With LAK on r2SCAN geometries, we obtain for a Zn atom (bonded to 4 O; 3.79 Å from the defect) at an O vacancy holding one H (charge -1; as H on metal; the missing O was bonded to 4 Zn; nearest metals Zn at 1.7 Å, Zn at 1.8 Å, Zn at 1.9 Å, Zn at 2.1 Å and Zn at 3.2 Å) in amorphous In-Zn-O with In:Zn = 1:5 (remark: such values missed their lab check; a learned potential made the glass; it may ionize in a larger cell; metals trap two of the electrons, and in HSE06 such forms are almost never as stable as charge +1) a ⁶⁷Zn quadrupole coupling C_Q (eQV_zz/h) of -23.5 MHz.